First-principles data

layered CoLiO2 (space group R-3m) was studied in r²SCAN+U, where its crystallographic density D_x equals 5.10 g/cm3 and its E_hull (compound itself excluded from the hull) equals -58 meV atom⁻¹. When it is measured, the density is 5.05 g/cm³ (layered rhombohedral).
Within r²SCAN+rVV10, orthorhombic BiSnPt2 (space group Pmmn) is found to have a crystallographic density D_x of 13.94 g/cm3, an E_hull (compound itself excluded from the hull) of 5 meV atom⁻¹, a cohesive energy E_c of 5.00 eV per atom and a total DOS at the Fermi energy of 0.41 per eV per atom.
Within DFT-r2SCAN, HfTa2N2Se2 (space group P-3m1) is found to have a crystallographic density D_x of 10.98 g/cm3, an E_hull (compound itself excluded from the hull) of 127 meV atom⁻¹ and a cohesive energy E_c of 6.59 eV per atom.
Within r²SCAN+rVV10, Ba4La(BO3)3Te (space group C2221) is found to have a crystallographic density D_x of 5.30 g/cm3 and a cohesive energy E_c of 6.35 eV per atom.
Within DFT-r2SCAN, orthorhombic GaBa3N3 (space group Cmcm) is found to have a crystallographic density D_x of 5.71 g/cm3, an E_hull (compound itself excluded from the hull) of 62 meV atom⁻¹ and a cohesive energy E_c of 3.97 eV per atom.
Within DFT-r2SCAN, Ga2CrS4 (space group I-4) is found to have a crystallographic density D_x of 3.44 g/cm3, an E_hull (compound itself excluded from the hull) of 118 meV atom⁻¹ and a cohesive energy E_c of 3.78 eV per atom. In experiments on Ga2CrS4 (spinel, Fd-3m), the density is 4.31 g/cm³ (X-ray density).
Ac3S4 (space group I-43d) was studied in DFT-r2SCAN, where its crystallographic density D_x equals 7.25 g/cm3, its E_hull (compound itself excluded from the hull) equals 34 meV atom⁻¹, its cohesive energy E_c equals 5.63 eV per atom and its total DOS at the Fermi energy equals 0.92 per eV per atom.
Within DFT-PBEsol, monoclinic Ta20Si13 (space group C2/c) is found to have a crystallographic density D_x of 12.89 g/cm3, an E_hull (compound itself excluded from the hull) of 33 meV atom⁻¹ and a total DOS at the Fermi energy of 0.42 per eV per atom.
tetragonal Ga3KF8 (space group P4/nmm) was studied in r²SCAN+rVV10, where its crystallographic density D_x equals 4.07 g/cm3, its E_hull (compound itself excluded from the hull) equals 54 meV atom⁻¹ and its cohesive energy E_c equals 4.21 eV per atom.
orthorhombic Sn2HgAu2Co3 (space group Fmmm) was studied in DFT-r2SCAN, where its crystallographic density D_x equals 11.74 g/cm3, its E_hull (compound itself excluded from the hull) equals 195 meV atom⁻¹, its cohesive energy E_c equals 3.37 eV per atom and its total DOS at the Fermi energy equals 0.51 per eV per atom.
Within DFT-r2SCAN, tetragonal ThO2H2F2 (space group P42/mbc) is found to have a crystallographic density D_x of 5.34 g/cm3, an E_hull (compound itself excluded from the hull) of 115 meV atom⁻¹ and a cohesive energy E_c of 5.40 eV per atom.
orthorhombic InBiO3 (space group Pnma) was studied in DFT-r2SCAN, where its crystallographic density D_x equals 8.49 g/cm3, its E_hull (compound itself excluded from the hull) equals 51 meV atom⁻¹ and its cohesive energy E_c equals 4.13 eV per atom.
Within DFT-r2SCAN, orthorhombic CuPt2Sr3 (space group Pnma) is found to have a crystallographic density D_x of 7.41 g/cm3, an E_hull (compound itself excluded from the hull) of 15 meV atom⁻¹, a cohesive energy E_c of 4.09 eV per atom and a total DOS at the Fermi energy of 0.44 per eV per atom.
tetragonal Ta7NaGe7Sb7 (space group P4/nmm) was studied in r²SCAN+rVV10, where its crystallographic density D_x equals 10.21 g/cm3, its cohesive energy E_c equals 5.12 eV per atom and its total DOS at the Fermi energy equals 0.35 per eV per atom.
Within r²SCAN+rVV10, rhombohedral SnMgSe3 (space group R-3) is found to have a crystallographic density D_x of 5.19 g/cm3 and a cohesive energy E_c of 3.45 eV per atom.
hexagonal RuScSi was studied in DFT-PBEsol, where its crystallographic density D_x equals 6.40 g/cm3, its E_hull (compound itself excluded from the hull) equals -98 meV atom⁻¹ and its total DOS at the Fermi energy equals 0.29 per eV per atom.